Calculated properties

tetragonal intermetallic Zr4CoGa (#124)
functional: r2SCAN+SOC
density of states within about 0.4 eV of the Fermi energy: 1.188 states/eV per atom

W2Mo3S9Se, N substituting for S (site 8 of 9) in a sheet, 11.1% N
functional: hybrid DFT (HSE06)
theoretical max. energy gap near E_F: 0.405 eV
theoretical HOMO-LUMO energy gap ΔE_HL: 0.000 eV

tetragonal Si4C (#141), (1 1 0) facet, t_film = 9.9 Å
functional: BEEF-vdW
density of states within about 0.2 eV of the Fermi energy: 0.215 states/eV per atom

Ag7Cu2 (P-1)
functional: r2SCAN+SOC
density of states within about 0.2 eV of the Fermi energy: 0.247 states/eV per atom

monoclinic ordered Hf0.5Zr0.25Ti0.25Te2 (#12)
functional: HSE06+D3(BJ)
density of states within about 0.4 eV of the Fermi energy: 0.210 states/eV per atom

CrOF3 (P41), neutral O vacancy, 40-atom cell, from the pure elements
functional: DFT (LDA)
remark: doubtful: it includes the strain energy of another functional's geometry
E_f: 2.5 eV

Y4Mg6Si3Ge (P1)
functional: DFT (PBEsol)
density of states within about 0.4 eV of the Fermi energy: 0.486 states/eV per atom
ΔE_mix vs. C2/m Y2Mg3Si2 and C2/m Y2Mg3Ge2: 1.159 meV per atom

monoclinic cadmium mercury zinc telluride CdHg2Zn3Te6 (#8), neutral Zn vacancy (site 2 of 3), supercell size: 36 atoms, reference: pure elements
functional: r2SCAN+D3(BJ)-ATM+SOC
remark: doubtful: it includes the strain energy of another functional's geometry
E_f: 2.2 eV